Computed values

r²SCAN+U run on Ca2MnTa2O8 in C2/c, at 300 K finished: phonon thermal conductivity = 2.1 W m-1 K-1, k_L (no isotope scattering) = 2.1 W m-1 K-1, κ_ph with boundary scattering for 100 nm grains = 1.8 W m-1 K-1, thermal diffusivity due to phonons = 0.81 mm²/s, constant-volume heat capacity = 2.55 MJ/(m³ K), heat-capacity-weighted anharmonic phonon linewidth as a percentage of frequency = 3.9
r²SCAN run on SrDy2O4 in Pnma, at 600 K finished: median velocity of phonons carrying heat along the worst-conducting direction = 2.1 km s⁻¹, median phonon scattering time for heat-carrying modes in the direction of poorest heat conduction = 7.0 ps
HSE run on Tm(HCO2)3 in No. 160, valence-band holes finished: max. power factor/τ (T = 300 K) = 50 ×10¹⁰ W/(m K² s), max. power factor/τ (T = 600 K) = 78 ×10¹⁰ W/(m K² s), max. power factor/τ (T = 900 K) = 93 ×10¹⁰ W/(m K² s)
r²SCAN run on Ba2Ta6O15(SeO3)2 in No. 12 finished: formation energy per atom = -2.79 eV per atom
r²SCAN run on Sb2O5 in No. 15, temperature: 300 K finished: single-grain lattice thermal conductivity κ_l (a axis, 100 nm grain) = 7.4 W m-1 K-1, κ_L along b in a single 100 nm grain = 9.6 W m-1 K-1, lattice thermal conductivity κ_L of an individual 100 nm crystallite along the c axis = 11 W m-1 K-1
r²SCAN+U run on ZnFe(PO4)2 in P21/m, at 600 K finished: 100 × F_cubic/F_harmonic at classical thermal displacements = 22, percentage contribution of four-phonon processes to the scattering of heat-carrying phonons = 19, wave-like tunneling share of κ_L in percent = 30
r²SCAN run on Al2SeO6 in No. 58 (remark: without LO-TO splitting) finished: highest phonon wavenumber at q = 0 (without LO–TO splitting) = 842 cm-1
r²SCAN with spin–orbit coupling run on TiSnGeO6 in No. 163, valence-band holes finished: thermopower at 600 K for a doping level of 1e+18 cm⁻³ = 804 μV K⁻¹, thermopower at 600 K for a doping level of 1e+19 cm⁻³ = 606 μV K⁻¹, thermopower at 600 K for a doping level of 1e+20 cm⁻³ = 409 μV K⁻¹, thermopower at 600 K for a doping level of 1e+21 cm⁻³ = 221 μV K⁻¹